First-principles data

- Ga₃InSe₂Te₂ (Cm, no. 8), atomically thin sheet, 2 monolayers: rev-vdW-DF2 (remark: doubtful) electron affinity χ 5.09 eV
- AgMgRbTe₂, (100)-oriented film, thickness ≈ 9 Å, Se substituted for the outermost Te: GGA-PBEsol electron affinity χ 2.86 eV
- Ge₅Si (P2₁/m, no. 11), (010) surface, H-capped slab of thickness 8.0 Å: HSE electron affinity χ 2.99 eV
- ScTe4, (100) film, about 13 Å thick: LDA+SOC electron affinity χ 4.99 eV
- BaN₂Zr, (100)-oriented film, thickness ≈ 10 Å, Ca substituted for the outermost Ba: GGA-PBEsol electron affinity χ 1.79 eV
- ZrS₂ (zirconium(IV) sulfide) (R-3m, no. 166), atomically thin sheet, 3 monolayers: HSE06+D3 electron affinity χ 5.21 eV
- InNOZn (Pca2₁, no. 29), (100) surface, thickness t = 11.7 Å: GGA-PBEsol electron affinity χ 5.04 eV
- BrHSTl₂ (P2₁/m, no. 11), (100) surface, thickness t = 6.0 Å: r²SCAN electron affinity χ 2.51 eV
- Cu2CdSiS3Se (Cm), (010) surface, 11.6 Å film: HISS electron affinity χ 3.86 eV
- S₂Se₃TeZr₃ (Cm, no. 8), atomically thin sheet, 1 ML: r²SCAN electron affinity χ 5.09 eV
- Y4N2Te3 (C2/m), (010) surface, 8.1 Å film: HLE16 electron affinity χ 3.62 eV
- CdS₃Zn₂ (Cc, no. 9), (010) surface, thickness t = 11.7 Å: r²SCAN electron affinity χ 3.75 eV
- Pb₆STe₅ (P-3m1, no. 164), (10-10) surface, thickness t = 7.8 Å: vdW-DF-cx electron affinity χ 4.27 eV
- Al₂S₂Se (C2/m, no. 12), atomically thin sheet, 2 monolayers: MGGAC electron affinity χ 3.40 eV
- Cu₂LaO₄Y (P-3m1, no. 164), (11-20) surface, thickness t = 7.3 Å: HSE electron affinity χ 1.32 eV
- CuNiS₃Sb (P2₁2₁2₁, no. 19), (010) surface, thickness t = 11.1 Å: SOGGA electron affinity χ 4.79 eV
- As₃BGa₂ (I-4m2, no. 119), (100) surface, thickness t = 7.5 Å: HSE electron affinity χ 4.23 eV
- Br₂CsFSn (P2₁/m, no. 11), (010) surface, thickness t = 13.1 Å: GGA-PBEsol (remark: doubtful: the cells may differ in a second way, such as a distortion that only some of them made, so their differences needn't come from the stated change) electron affinity χ 2.52 eV
- Hf₂S₅SeSn, atomically thin sheet: HSEsol electron affinity χ 5.31 eV
- Cd₂MgS₃ (Cmc2₁, no. 36), (100) surface, thickness t = 18.4 Å: HSEsol+SOC electron affinity χ 3.99 eV
- Ag₂Se₂SnTe (Cmc2₁, no. 36), (010) surface, thickness t = 3.8 Å: GGA-PBEsol electron affinity χ 4.28 eV
- Tl₂PtCl₆ (thallium chloroplatinate) (Fm-3m, no. 225), (111) surface, thickness t = 22.4 Å: GGA-PBEsol electron affinity χ 5.17 eV
- PbFAt, Ge substituting for Pb in a sheet, 1 in 8: HSE (remark: doubtful) electron affinity χ 4.13 eV
- Pb₄S₅Sn (C2/m, no. 12), (100) surface, thickness t = 12.0 Å: WC electron affinity χ 3.66 eV